Relaxed structures from a DFT study of these cases:
- an O vacancy with added H near the interface of amorphous SiO2 on amorphous InGaZnO4
- an O vacancy near the interface of amorphous SiO2 on amorphous InGaZnO4

They can include metastable forms and reference structures, such as a clean host or a free molecule. Learned potentials proposed many of the starting structures, and made any amorphous part.

A periodic cell (Ga20HIn20O149Si35Zn20, charge -3), relaxed in r2SCAN:
245
Lattice="11 0 0 0 11 0 0 0 26.3236" pbc="T T T"
O 7.645 10.088 0.027
O 6.46 4.412 0.173
Si 9.255 10.064 0.229
O 6.827 1.778 0.351
O 0.879 7.675 0.42
O 4.384 2.754 0.518
O 1.699 2.633 0.645
H 3.329 7.599 0.636
Ga 6.264 0.067 0.728
O 9.916 0.493 0.709
Zn 8.765 2.032 0.654
Zn 0.123 5.808 0.717
In 5.291 6.262 0.674
O 2.076 10.588 0.836
O 9.201 6.018 1.196
O 9.655 8.981 1.368
In 0.862 0.952 1.688
O 6.309 7.799 1.725
Zn 3.174 3.564 1.819
Ga 0.412 8.543 2.133
O 8.922 3.2 2.181
O 0.783 4.881 2.296
In 8.306 7.484 2.293
O 4.279 5.301 2.434
O 6.306 10.871 2.545
Zn 5.22 9.076 2.771
Ga 10.512 3.702 2.941
O 2.072 8.125 2.942
O 0.57 10.255 3.103
O 5.989 2.867 3.173
O 3.801 10.379 3.17
O 0.265 2.061 3.32
O 3.109 2.354 3.314
O 10.406 7.407 3.311
Zn 3.441 6.836 3.498
Zn 7.798 2.428 3.567
Ga 5.579 4.597 3.64
In 4.865 1.122 3.654
O 7.116 5.658 3.949
Ga 2.269 9.765 3.902
Zn 0.611 5.979 4.007
O 7.919 8.591 4.09
O 4.922 7.868 4.316
Zn 7.285 10.386 4.291
O 8.551 0.84 4.438
O 10.235 4.509 4.636
In 10.708 0.6 4.739
O 2.314 6.107 4.924
Zn 6.641 7.273 5.045
Ga 2.608 2.227 5.058
In 9.765 8.286 5.1
O 1.883 0.545 5.233
O 4.846 4.729 5.372
O 5.669 10.792 5.36
In 8.342 4.963 5.575
O 2.61 9.008 5.612
O 4.428 2.076 5.683
O 7.312 3.114 5.655
Zn 4.701 9.009 5.91
O 10.838 9.836 5.885
O 1.943 3.544 6.199
Ga 3.199 5.005 6.198
O 0.14 7.006 6.192
O 8.557 6.964 6.251
O 10.261 1.856 6.401
Zn 10.949 3.683 6.367
Ga 1.879 7.521 6.447
In 8.115 1.336 6.558
Ga 5.615 3.467 6.614
Ga 4.761 0.678 6.937
O 6.134 7.839 6.948
O 8.286 10.261 6.95
In 2.009 10.48 7.147
O 9.515 4.714 7.426
O 3.016 6.388 7.396
O 6.664 4.827 7.64
O 4.26 10.002 7.578
O 6.186 1.59 7.695
Ga 10 6.636 7.652
Ga 7.528 8.769 7.73
Zn 10.105 9.864 7.717
O 3.034 1.202 7.841
O 4.09 3.913 7.822
O 1.625 8.608 8.172
Ga 2.562 2.878 8.32
Zn 10.502 1.692 8.437
Zn 5.716 6.508 8.362
O 0.435 0.024 8.495
O 8.586 2.132 8.538
O 9.228 8.21 8.514
Ga 8.008 3.936 8.622
O 0.727 3.236 8.702
O 0.355 6.168 8.891
In 2.353 6.912 9.358
O 6.887 9.35 9.378
O 4.416 7.576 9.503
Ga 6.699 1.325 9.566
In 4.754 9.595 9.645
Zn 4.859 4.011 9.736
Ga 10.861 4.588 9.654
O 6.642 3.229 9.914
Zn 1.058 9.593 9.941
O 9.006 4.738 10.014
O 5.104 0.573 10.139
O 3.19 2.908 10.162
O 6.433 6.195 10.399
O 3.611 5.461 10.543
In 8.541 9.345 10.644
O 2.86 10.069 10.78
O 10.422 10.237 10.811
O 7.833 0.712 10.962
In 3.278 1.062 11.08
O 1.494 7.92 11.083
Ga 8.034 5.836 11.199
O 0.665 4.896 11.31
Ga 4.863 6.689 11.274
O 9.945 2.477 11.359
Zn 2.485 4.165 11.472
O 9.13 7.256 11.591
Ga 10.696 0.821 11.747
In 7.893 2.76 11.718
O 1.39 1.533 12.019
O 4.806 8.416 12.059
In 0.248 6.834 12.321
O 5.85 2.522 12.4
O 7.598 9.346 12.536
Zn 10.756 3.752 12.596
O 7.698 4.683 12.594
In 2.766 8.882 12.698
Zn 7.993 0.231 13.057
O 4.665 5.677 13.068
O 3.738 1.117 13.171
O 10.014 0.008 13.331
O 2.565 4.112 13.439
O 2.266 6.813 13.398
Ga 5.864 9.184 13.435
Zn 8.598 7.939 13.459
O 6.088 0.096 13.592
Si 5.278 1.516 13.575
O 10.343 5.435 13.623
O 10.48 8.343 13.668
O 1.447 10.095 13.799
O 8.341 2.067 13.87
In 6.072 4.2 13.897
Si 3.212 5.577 13.867
In 2.001 1.988 14.036
Si 10.89 9.849 14.109
O 10.971 2.652 14.16
O 6.832 7.858 14.443
O 4.213 9.224 14.493
O 5.314 2.486 14.849
Si 9.528 2.491 14.897
Si 9.847 5.394 15.158
O 8.772 6.597 15.421
O 9.149 3.973 15.482
O 6.406 5.372 15.501
O 3.495 5.629 15.468
Si 7.136 6.76 15.618
O 10.371 9.989 15.661
O 2.152 2.013 16.04
Si 4.205 9.743 16.033
O 0.126 5.626 16.116
O 9.765 1.516 16.163
O 5.448 10.756 16.228
O 2.869 10.522 16.479
O 7.949 10.767 16.595
Si 9.55 10.987 16.627
Si 3.69 5.16 17.002
O 4.483 3.777 17.076
O 6.811 7.395 17.076
O 4.426 8.543 17.087
Si 2.593 0.979 17.162
Si 6.561 0.267 17.26
O 6.412 1.867 17.514
O 2.199 5.01 17.646
Si 0.676 5.549 17.617
O 4.552 6.172 17.941
Si 5.407 7.538 17.874
O 3.892 1.449 18.033
Si 5.033 2.594 18
O 10.062 10.745 18.141
O 0.653 7.061 18.224
O 1.466 0.77 18.302
O 10.703 4.621 18.52
O 6.407 10.572 18.708
Si 0.046 0.679 19.02
O 10.32 2.107 19.114
O 5.835 8.095 19.347
O 5.305 3.225 19.481
O 2.643 8.158 19.619
Si 10.434 3.577 19.725
Si 1.171 7.474 19.687
Si 5.948 9.628 19.915
O 0.172 8.518 20.41
O 4.436 9.962 20.421
O 0.241 0.117 20.519
O 9.07 3.882 20.535
O 3.099 4.253 20.515
O 1.25 6.153 20.599
Si 4.672 3.999 20.74
O 0.652 3.624 20.788
Si 3.352 8.875 20.902
O 5.328 5.47 20.993
Si 1.728 4.741 21.193
O 6.936 9.86 21.163
Si 0.595 9.783 21.345
O 2.178 9.657 21.691
O 4.003 7.703 21.815
O 4.838 3.134 22.089
Si 8.757 4.224 22.086
O 8.623 5.827 22.164
Si 5.013 6.499 22.206
O 6.41 1.148 22.409
O 7.373 3.575 22.584
Si 6.878 10.618 22.628
O 6.401 7.161 22.672
O 10.834 9.783 22.742
O 1.851 4.955 22.785
Si 6.112 2.624 22.952
O 9.976 3.743 23.023
O 8.786 8.201 23.135
Si 7.923 6.85 23.194
O 8.416 10.748 23.166
O 4.308 5.669 23.429
Si 9.467 9.593 23.561
O 5.9 9.897 23.638
Si 2.848 5.242 24.026
O 5.767 2.746 24.514
O 0.696 2.515 24.571
Si 10.453 3.555 24.566
O 7.774 6.342 24.686
O 2.894 3.872 24.889
O 2.359 6.517 24.914
O 2.816 1.038 25.074
In 5.623 8.504 25.092
O 9.885 9.639 25.115
O 2.703 9.193 25.155
O 9.102 3.029 25.349
O 10.721 4.968 25.31
Si 2.119 2.5 25.4
Si 2.285 7.797 25.93
Si 3.084 10.649 25.926
In 8.433 4.957 26.001
Si 5.785 2.951 26.143
O 4.686 10.456 26.278

A periodic cell (Ga20HIn20O149Si35Zn20, charge -2, net moment 1 μB), relaxed in r2SCAN:
245
Lattice="11 0 0 0 11 0 0 0 26.3236" pbc="T T T"
O 7.558 9.992 0.013
O 6.545 4.48 0.14
Si 9.221 10.023 0.154
O 6.92 1.807 0.307
O 0.867 7.711 0.389
O 9.823 0.451 0.504
O 4.515 2.802 0.508
Zn 8.902 2.059 0.631
In 5.22 6.209 0.601
Ga 6.28 0.155 0.72
O 1.88 2.694 0.708
Zn 0.124 5.841 0.681
H 3.289 7.62 0.67
O 2.129 10.603 0.81
O 9.198 6.031 1.152
O 9.627 8.995 1.351
O 6.332 7.89 1.555
Zn 3.325 3.626 1.796
In 1.555 1.071 2.058
Ga 0.413 8.61 2.081
O 8.961 3.181 2.194
O 0.783 4.907 2.252
In 8.327 7.49 2.272
O 4.33 5.323 2.395
O 6.303 10.9 2.53
Zn 5.224 9.124 2.724
Ga 10.552 3.699 2.915
O 2.074 8.108 2.917
O 5.966 2.88 3.141
O 0.637 10.283 3.097
O 3.756 10.423 3.139
O 3.063 2.26 3.23
O 10.424 7.441 3.265
O 0.34 2.098 3.381
Zn 7.793 2.431 3.517
Zn 3.464 6.865 3.51
Ga 5.625 4.616 3.634
In 4.9 1.115 3.686
O 7.128 5.699 3.873
Ga 2.281 9.698 3.926
Zn 0.633 6.011 3.957
O 7.919 8.614 4.041
O 4.968 7.906 4.254
Zn 7.291 10.391 4.287
O 8.535 0.853 4.423
O 10.266 4.528 4.597
In 10.687 0.595 4.698
O 2.335 6.108 4.893
Ga 2.575 2.214 5.05
Zn 6.684 7.297 5.051
In 9.773 8.284 5.059
O 1.882 0.527 5.216
O 4.849 4.745 5.338
O 5.662 10.798 5.341
In 8.377 4.957 5.491
O 4.399 2.094 5.616
O 7.3 3.15 5.598
O 2.631 8.986 5.62
Zn 4.718 9.006 5.913
O 10.801 9.848 5.865
O 1.931 3.564 6.136
O 8.536 6.942 6.126
O 0.14 7.004 6.146
Ga 3.197 5.011 6.185
Zn 10.946 3.691 6.339
O 10.27 1.859 6.368
In 8.122 1.384 6.529
Ga 1.864 7.52 6.463
Ga 5.62 3.5 6.609
Ga 4.721 0.708 6.908
O 6.138 7.864 6.944
O 8.233 10.331 7.019
In 1.985 10.485 7.146
O 9.504 4.74 7.376
O 3.007 6.389 7.389
O 6.141 1.674 7.615
O 6.64 4.858 7.626
Ga 9.991 6.632 7.599
O 4.25 10.029 7.559
Zn 10.075 9.873 7.705
O 2.999 1.236 7.771
O 4.066 3.925 7.789
Ga 7.516 8.796 7.764
O 1.61 8.618 8.158
Ga 2.546 2.894 8.322
Zn 10.482 1.705 8.414
Zn 5.72 6.54 8.382
O 9.224 8.189 8.389
O 0.407 0.026 8.495
O 8.576 2.201 8.474
Ga 7.992 3.984 8.604
O 0.709 3.253 8.676
O 0.358 6.176 8.843
In 2.332 6.925 9.359
O 6.843 9.245 9.431
Ga 6.607 1.398 9.476
O 4.391 7.588 9.503
Ga 10.846 4.617 9.628
In 4.715 9.607 9.638
Zn 4.833 4.061 9.734
O 6.609 3.26 9.892
O 5.028 0.609 10.041
O 8.996 4.778 9.976
Zn 1.003 9.605 9.955
O 3.167 2.926 10.149
O 6.392 6.157 10.405
O 3.572 5.48 10.543
In 8.406 9.633 10.732
O 7.746 0.717 10.784
O 2.828 10.081 10.777
O 10.384 10.28 10.849
In 3.245 1.077 11.08
O 1.45 7.934 11.073
Ga 8.011 5.822 11.204
O 0.612 4.901 11.303
Ga 4.841 6.702 11.283
O 9.876 2.454 11.405
Zn 2.432 4.18 11.459
O 9.077 7.246 11.634
In 7.828 2.664 11.722
Ga 10.685 0.837 11.814
O 1.368 1.573 12.023
O 4.801 8.444 12.058
In 0.196 6.855 12.314
O 5.815 2.488 12.385
Zn 10.658 3.784 12.595
O 7.689 4.616 12.565
In 2.745 8.883 12.698
O 7.615 9.459 12.665
O 4.655 5.691 13.058
O 3.701 1.11 13.164
O 10.018 0.021 13.408
O 2.554 4.127 13.419
O 2.253 6.821 13.379
Zn 8.578 7.935 13.45
Zn 8.007 0.202 13.523
Ga 5.827 9.192 13.471
Si 5.228 1.524 13.584
O 10.314 5.454 13.635
O 6.045 0.112 13.676
O 10.464 8.349 13.701
O 1.443 10.091 13.804
In 6.062 4.208 13.882
Si 3.199 5.588 13.858
In 1.987 2.046 14.034
O 8.315 2.079 13.964
O 10.945 2.681 14.161
Si 10.899 9.841 14.157
O 6.794 7.817 14.397
O 4.178 9.224 14.514
O 5.257 2.522 14.831
Si 9.535 2.525 14.954
Si 9.835 5.427 15.176
O 8.751 6.621 15.436
O 9.152 4.003 15.527
O 6.407 5.353 15.501
O 3.487 5.619 15.457
Si 7.109 6.758 15.606
O 10.397 9.997 15.716
O 2.153 2.042 16.028
O 0.126 5.659 16.115
Si 4.149 9.728 16.063
O 9.793 1.535 16.205
O 5.432 10.683 16.29
O 2.825 10.537 16.499
O 7.95 10.787 16.54
Si 9.557 0.003 16.66
Si 3.679 5.142 16.993
O 6.753 7.433 17.034
O 4.462 3.754 17.069
O 4.327 8.507 17.099
Si 2.548 1.005 17.165
Si 6.566 0.234 17.276
O 6.384 1.832 17.492
O 2.19 5.013 17.644
Si 0.666 5.545 17.618
O 4.553 6.139 17.934
Si 5.36 7.529 17.858
O 3.856 1.438 18.041
Si 5.012 2.567 17.986
O 10.007 10.774 18.191
O 1.377 0.873 18.274
O 0.61 7.042 18.252
O 10.702 4.58 18.492
O 6.495 10.553 18.743
Si 10.996 0.72 19.061
O 10.207 2.114 19.249
O 5.809 8.083 19.323
O 5.318 3.183 19.463
O 2.619 8.158 19.588
Si 1.16 7.456 19.7
Si 10.431 3.616 19.758
Si 5.929 9.607 19.909
O 4.403 9.974 20.343
O 0.171 8.493 20.449
O 0.274 0.103 20.523
O 9.142 4.108 20.613
O 3.135 4.199 20.565
O 1.294 6.132 20.603
Si 4.711 3.937 20.741
O 0.693 3.606 20.763
Si 3.354 8.866 20.857
O 5.357 5.41 20.976
Si 1.759 4.717 21.202
O 6.826 9.766 21.232
Si 0.619 9.772 21.354
O 4.048 7.691 21.734
O 2.201 9.63 21.693
O 4.928 3.04 22.062
Si 8.799 4.015 22.193
Si 5.025 6.476 22.154
O 7.528 3.063 22.417
O 6.445 7.071 22.582
O 6.129 0.857 22.73
O 1.849 4.935 22.801
O 8.482 5.474 22.807
O 10.867 9.799 22.762
Si 6.817 10.395 22.751
O 8.908 8.073 22.89
Si 6.132 2.441 22.957
O 10.096 3.515 23.006
O 8.389 10.63 23.133
Si 7.886 6.892 23.265
O 4.311 5.678 23.391
Si 9.471 9.483 23.482
O 6.087 9.453 23.799
Si 2.868 5.247 24.017
O 5.876 2.861 24.487
Si 10.495 3.556 24.582
O 0.735 2.532 24.725
O 2.957 3.882 24.89
O 2.382 6.508 24.931
O 7.694 6.858 24.88
O 2.913 1.06 25.097
O 2.73 9.191 25.146
O 9.743 9.4 25.063
O 10.71 5.048 25.216
Si 2.205 2.514 25.446
O 9.096 3.151 25.356
In 6.152 8.444 25.557
In 8.459 5.13 25.846
Si 2.291 7.81 25.919
Si 3.145 10.629 25.902
Si 5.905 3.002 26.111
O 4.751 10.414 26.283

A periodic cell (Ga20HIn20O149Si35Zn20, charge -1), relaxed in r2SCAN:
245
Lattice="11 0 0 0 11 0 0 0 26.3236" pbc="T T T"
O 7.578 10.008 0.029
O 6.559 4.488 0.138
Si 9.243 10.041 0.157
O 6.935 1.817 0.316
O 0.878 7.705 0.4
O 9.854 0.463 0.536
O 4.533 2.805 0.515
Zn 8.914 2.069 0.619
In 5.232 6.206 0.594
Ga 6.293 0.167 0.723
O 1.889 2.703 0.71
Zn 0.123 5.835 0.677
H 3.294 7.613 0.688
O 2.152 10.6 0.838
O 9.194 6.026 1.145
O 9.646 9.004 1.351
O 6.34 7.895 1.56
Zn 3.342 3.611 1.799
In 1.508 1.08 2.03
Ga 0.426 8.607 2.077
O 8.965 3.166 2.209
In 8.341 7.505 2.248
O 0.777 4.904 2.257
O 4.338 5.318 2.404
O 6.31 10.911 2.537
Zn 5.236 9.114 2.726
Ga 10.548 3.701 2.923
O 2.076 8.102 2.936
O 0.642 10.283 3.104
O 3.058 2.241 3.229
O 5.964 2.87 3.16
O 3.782 10.396 3.171
O 10.429 7.436 3.256
O 0.344 2.102 3.399
Zn 7.789 2.411 3.51
Zn 3.476 6.862 3.515
Ga 5.625 4.608 3.641
In 4.895 1.106 3.69
O 7.125 5.684 3.892
Zn 0.644 6.012 3.947
Ga 2.284 9.699 3.93
O 7.929 8.613 4.037
O 4.981 7.899 4.272
Zn 7.293 10.387 4.267
O 8.535 0.846 4.438
O 10.268 4.527 4.606
In 10.689 0.591 4.703
O 2.341 6.102 4.896
Ga 2.569 2.204 5.044
In 9.78 8.268 5.045
Zn 6.7 7.294 5.057
O 1.877 0.518 5.233
O 4.844 4.731 5.344
O 5.685 10.8 5.355
In 8.378 4.945 5.49
O 4.39 2.08 5.621
O 7.298 3.146 5.61
O 2.632 8.986 5.629
Zn 4.73 9.008 5.915
O 10.769 9.845 5.862
O 1.933 3.554 6.139
O 8.542 6.929 6.109
O 0.146 7.004 6.138
Ga 3.196 5.003 6.19
Zn 10.948 3.685 6.339
O 10.27 1.855 6.37
In 8.12 1.383 6.534
Ga 1.87 7.514 6.458
Ga 5.618 3.496 6.615
Ga 4.723 0.703 6.913
O 6.158 7.869 6.96
O 8.229 10.358 7.096
In 1.996 10.478 7.158
O 9.504 4.738 7.373
O 3.005 6.383 7.391
O 6.136 1.682 7.617
O 6.635 4.859 7.631
Ga 9.995 6.625 7.585
O 4.263 10.024 7.566
Zn 10.08 9.868 7.712
O 3.002 1.227 7.788
O 4.063 3.92 7.792
Ga 7.521 8.802 7.795
O 1.604 8.616 8.156
Ga 2.544 2.889 8.32
Zn 10.479 1.701 8.414
Zn 5.729 6.545 8.393
O 9.232 8.177 8.369
O 0.409 0.025 8.494
O 8.58 2.213 8.469
Ga 7.986 3.985 8.609
O 0.707 3.251 8.672
O 0.364 6.169 8.825
In 2.327 6.927 9.357
Ga 6.593 1.405 9.474
O 4.386 7.586 9.499
O 6.85 9.202 9.473
Ga 10.842 4.619 9.62
Zn 4.829 4.06 9.741
In 4.719 9.598 9.657
O 6.604 3.261 9.89
O 5.02 0.602 10.034
O 8.994 4.796 9.964
Zn 0.992 9.605 9.963
O 3.162 2.925 10.146
O 6.378 6.142 10.402
O 3.562 5.48 10.532
O 7.736 0.714 10.758
In 8.389 9.644 10.782
O 2.821 10.076 10.773
O 10.364 10.288 10.839
In 3.231 1.074 11.069
O 1.44 7.934 11.064
Ga 8.003 5.819 11.205
O 0.604 4.903 11.292
Ga 4.833 6.695 11.287
O 9.862 2.454 11.395
Zn 2.424 4.18 11.455
O 9.055 7.253 11.636
In 7.819 2.639 11.739
Ga 10.669 0.84 11.822
O 1.355 1.57 12.006
O 4.798 8.448 12.045
In 0.191 6.859 12.314
O 5.802 2.482 12.37
Zn 10.647 3.789 12.586
O 7.684 4.605 12.555
In 2.743 8.885 12.706
O 7.621 9.464 12.71
O 4.65 5.687 13.042
O 3.686 1.108 13.146
O 10.002 0.018 13.405
O 2.546 4.127 13.407
O 2.254 6.822 13.362
Zn 8.573 7.915 13.475
Ga 5.815 9.187 13.478
Zn 7.995 0.188 13.627
Si 5.212 1.521 13.571
O 10.312 5.458 13.625
O 6.027 0.11 13.665
O 10.463 8.351 13.693
O 1.432 10.1 13.783
In 6.057 4.203 13.881
Si 3.195 5.586 13.851
In 1.977 2.043 14.027
O 8.306 2.081 13.967
O 10.935 2.678 14.14
Si 10.893 9.843 14.155
O 6.756 7.792 14.381
O 4.16 9.224 14.502
O 5.238 2.521 14.815
Si 9.533 2.534 14.952
Si 9.832 5.437 15.169
O 3.488 5.615 15.445
O 8.734 6.631 15.398
O 9.15 4.013 15.516
O 6.408 5.335 15.502
Si 7.09 6.749 15.599
O 10.395 10.002 15.712
O 2.144 2.04 16.015
O 0.112 5.681 16.114
Si 4.136 9.725 16.059
O 9.797 1.542 16.197
O 5.427 10.674 16.273
O 2.813 10.537 16.488
O 7.943 10.803 16.494
Si 9.552 0.011 16.655
Si 3.671 5.138 16.986
O 6.744 7.429 17.023
O 4.45 3.748 17.06
O 4.319 8.5 17.087
Si 2.533 1.004 17.158
Si 6.56 0.231 17.259
O 6.369 1.827 17.478
O 2.179 5.014 17.626
Si 0.658 5.555 17.617
O 4.547 6.136 17.925
Si 5.352 7.526 17.853
O 3.841 1.434 18.033
Si 4.999 2.563 17.982
O 9.979 10.789 18.191
O 1.353 0.875 18.255
O 0.613 7.049 18.253
O 10.694 4.589 18.489
O 6.512 10.54 18.72
Si 10.979 0.73 19.06
O 10.196 2.127 19.253
O 5.807 8.083 19.314
O 5.312 3.178 19.456
O 2.626 8.164 19.583
Si 1.168 7.462 19.701
Si 10.426 3.63 19.761
Si 5.936 9.608 19.897
O 4.411 9.983 20.326
O 0.268 0.109 20.516
O 0.178 8.498 20.451
O 9.145 4.136 20.624
O 3.135 4.192 20.567
O 1.306 6.137 20.602
Si 4.712 3.937 20.737
O 0.691 3.616 20.762
Si 3.361 8.878 20.849
O 5.353 5.414 20.967
Si 1.763 4.72 21.202
O 6.829 9.771 21.223
Si 0.626 9.781 21.349
O 4.059 7.706 21.73
O 2.209 9.647 21.683
O 4.94 3.047 22.061
Si 5.031 6.484 22.142
Si 8.806 4.02 22.203
O 7.54 3.06 22.42
O 6.458 7.071 22.565
O 6.132 0.857 22.736
Si 6.822 10.396 22.743
O 1.857 4.937 22.803
O 10.877 9.808 22.76
O 8.484 5.465 22.861
O 8.923 8.074 22.901
Si 6.141 2.443 22.953
O 10.109 3.517 23.007
O 8.393 10.63 23.13
Si 7.888 6.902 23.267
O 4.321 5.691 23.389
Si 9.483 9.492 23.479
O 6.095 9.452 23.795
Si 2.881 5.248 24.013
O 5.888 2.863 24.487
Si 10.508 3.56 24.579
O 0.745 2.534 24.732
O 2.973 3.882 24.89
O 2.397 6.503 24.944
O 7.683 6.885 24.886
O 2.921 1.058 25.117
O 9.759 9.428 25.064
O 10.719 5.053 25.216
O 2.745 9.189 25.168
Si 2.217 2.518 25.445
O 9.107 3.159 25.357
In 6.164 8.464 25.557
In 8.465 5.146 25.814
Si 2.304 7.803 25.929
Si 3.159 10.628 25.918
Si 5.918 3.009 26.107
O 4.766 10.412 26.299

A periodic cell (Ga20HIn20O149Si35Zn20, charge +1), relaxed in r2SCAN:
245
Lattice="11 0 0 0 11 0 0 0 26.3236" pbc="T T T"
O 4.842 10.402 0.006
O 6.606 4.664 0.052
Si 9.43 10.11 0.123
O 7.736 10.124 0.216
O 10.002 0.551 0.412
O 6.92 1.918 0.404
O 4.606 3.174 0.44
Zn 8.998 2.096 0.633
O 1.431 7.422 0.569
O 2.057 2.522 0.745
Zn 0.294 5.759 0.677
In 5 6.178 0.69
Ga 6.314 0.241 0.79
O 2.165 10.41 0.848
O 9.392 6.03 1.075
O 6.5 7.659 1.058
O 9.991 9.016 1.201
In 8.527 7.606 1.957
Ga 0.855 8.662 2.005
In 1.86 0.981 2.209
O 9.011 3.205 2.192
Zn 2.765 3.937 2.196
O 0.942 4.744 2.265
O 4.263 5.33 2.528
O 6.066 10.809 2.517
O 2.654 8.42 2.841
Zn 4.66 9.379 2.779
Ga 10.615 3.584 2.952
O 5.971 2.829 3.117
O 10.863 7.447 3.137
O 0.716 10.232 3.157
O 0.404 1.987 3.34
O 3.506 10.906 3.323
O 3.078 2.508 3.47
Zn 7.821 2.472 3.508
Ga 5.551 4.528 3.681
Zn 3.617 6.94 3.709
O 8.097 8.561 3.718
O 7.004 5.641 3.905
In 5.006 1.216 4.019
Zn 7.367 10.304 3.954
Zn 0.673 5.909 4.063
O 5.094 8.141 4.235
Ga 2.241 9.834 4.17
O 8.542 0.818 4.283
O 10.287 4.49 4.57
In 10.633 0.591 4.704
In 9.898 8.194 4.842
O 2.401 6.077 4.895
Zn 6.781 7.379 4.929
Ga 2.541 2.196 5.223
O 6.051 10.836 5.282
O 1.761 0.533 5.401
O 4.76 4.571 5.373
In 8.322 4.935 5.443
O 7.268 3.111 5.543
O 2.683 8.982 5.707
O 10.644 9.808 5.795
O 4.264 1.911 5.923
O 8.563 6.956 5.884
Zn 4.954 9.27 5.986
O 0.185 6.958 6.08
O 1.854 3.563 6.289
Ga 3.171 4.979 6.264
In 7.955 1.263 6.419
O 10.126 1.836 6.353
Zn 10.852 3.642 6.407
Ga 1.877 7.526 6.525
Ga 5.605 3.483 6.689
O 6.187 7.925 6.936
O 9.428 4.765 7.309
In 1.994 10.471 7.273
O 3.021 6.39 7.42
O 8.196 10.441 7.367
Ga 10.003 6.604 7.522
O 6.135 1.813 7.616
O 6.605 4.892 7.591
O 4.218 10.132 7.603
Ga 4.506 0.949 7.676
Zn 10.055 9.798 7.67
O 4.008 3.914 7.872
Ga 7.508 8.812 7.873
O 2.735 1.277 8.161
O 1.537 8.594 8.154
O 9.207 8.1 8.29
Zn 10.36 1.64 8.405
Ga 2.387 3.044 8.428
Zn 5.653 6.586 8.36
O 8.484 2.213 8.464
O 0.322 10.979 8.491
Ga 7.942 4.026 8.609
O 0.543 3.248 8.733
O 0.369 6.131 8.766
Ga 6.786 1.48 9.434
In 2.283 6.956 9.394
O 4.344 7.626 9.48
O 6.843 9.125 9.577
O 5.008 0.719 9.693
Ga 10.767 4.664 9.67
Zn 4.819 4.104 9.832
In 4.755 9.605 9.766
O 6.606 3.316 9.915
O 8.933 4.902 9.926
Zn 0.918 9.655 10.016
O 3.113 3.038 10.22
O 6.283 6.116 10.395
O 3.482 5.552 10.566
O 2.832 10.123 10.739
O 7.659 0.708 10.853
In 8.352 9.639 10.907
O 10.299 10.346 10.86
In 3.132 1.134 10.976
O 1.384 8.001 11.074
Ga 7.921 5.856 11.21
O 0.536 4.976 11.32
Ga 4.778 6.731 11.305
O 9.77 2.529 11.407
Zn 2.362 4.266 11.524
O 8.96 7.31 11.65
Ga 10.573 0.909 11.835
In 7.742 2.666 11.822
O 1.27 1.618 11.961
O 4.767 8.512 12.018
O 5.708 2.514 12.337
In 0.139 6.913 12.341
Zn 10.576 3.841 12.613
O 7.603 4.655 12.575
In 2.7 8.937 12.727
O 7.582 9.486 12.832
O 3.602 1.116 13.05
O 4.577 5.731 13.055
O 9.923 0.07 13.413
O 2.194 6.874 13.377
Si 5.109 1.542 13.526
O 2.464 4.176 13.452
Zn 8.516 7.9 13.543
Ga 5.762 9.201 13.515
O 5.931 0.139 13.643
O 10.242 5.506 13.637
Zn 7.908 0.216 13.743
O 10.411 8.402 13.679
O 1.371 10.177 13.74
In 5.957 4.229 13.892
Si 3.127 5.633 13.88
In 1.907 2.04 13.992
O 8.22 2.119 14.012
O 10.862 2.691 14.139
Si 10.838 9.897 14.134
O 6.64 7.744 14.373
O 4.084 9.208 14.5
O 5.099 2.538 14.772
Si 9.472 2.561 14.978
Si 9.772 5.471 15.184
O 8.662 6.662 15.393
O 9.111 4.043 15.542
O 6.37 5.299 15.535
O 3.45 5.653 15.466
Si 7.009 6.735 15.605
O 10.379 10.033 15.7
O 2.106 2.031 15.973
O 0.054 5.727 16.122
Si 4.061 9.696 16.066
O 9.728 1.556 16.216
O 5.385 10.606 16.248
O 7.903 10.773 16.442
O 2.75 10.526 16.487
Si 9.51 0.012 16.642
Si 3.621 5.123 16.992
O 6.665 7.427 17.022
Si 2.476 1.007 17.131
O 4.416 3.741 17.053
O 4.23 8.476 17.102
Si 6.516 0.189 17.217
O 6.324 1.787 17.393
O 2.124 4.963 17.609
Si 0.609 5.518 17.611
Si 4.973 2.528 17.93
Si 5.278 7.506 17.858
O 3.795 1.421 18.004
O 4.481 6.113 17.953
O 1.278 0.919 18.217
O 9.924 10.756 18.175
O 0.582 6.981 18.315
O 10.641 4.518 18.444
O 6.463 10.522 18.694
Si 10.926 0.698 19.039
O 10.084 2.061 19.282
O 5.756 8.059 19.317
O 5.358 3.1 19.412
O 2.623 8.078 19.632
Si 10.382 3.572 19.721
Si 1.167 7.37 19.752
Si 5.898 9.588 19.872
O 3.143 4.06 20.447
O 4.387 9.938 20.36
O 0.277 0.035 20.466
O 0.186 8.405 20.517
O 9.17 4.163 20.643
O 1.328 6.036 20.648
O 0.682 3.498 20.674
Si 4.722 3.866 20.662
O 5.309 5.364 20.901
Si 3.357 8.813 20.881
Si 1.779 4.567 21.11
O 6.807 9.765 21.196
Si 0.64 9.736 21.333
O 2.212 9.598 21.712
O 4.042 7.64 21.791
O 4.96 3.025 22.029
Si 5.022 6.398 22.107
Si 8.841 4.001 22.209
O 7.571 3.037 22.402
O 6.461 6.988 22.5
O 1.922 4.639 22.727
O 10.887 9.818 22.748
Si 6.824 10.396 22.696
O 6.121 0.845 22.773
O 8.911 8.068 22.827
Si 6.166 2.438 22.918
O 10.138 3.466 23.012
O 8.523 5.424 22.955
O 8.392 10.635 23.072
Si 7.888 6.89 23.204
O 4.372 5.531 23.367
Si 9.477 9.489 23.402
O 6.132 9.421 23.774
Si 2.926 5.004 23.91
O 5.944 2.889 24.469
Si 10.489 3.493 24.59
O 0.651 2.385 24.817
O 2.382 6.273 24.788
O 7.662 6.944 24.83
O 2.963 3.637 24.856
O 9.687 9.412 25.001
O 2.885 0.855 25.136
O 10.804 4.962 25.235
O 9.048 3.19 25.346
O 3.045 8.914 25.282
Si 2.127 2.29 25.46
In 6.517 8.65 25.556
In 8.548 5.237 25.745
Si 2.706 7.429 25.871
Si 3.218 10.444 25.956
Si 6.078 3.149 26.052
H 3.973 3.449 26.062
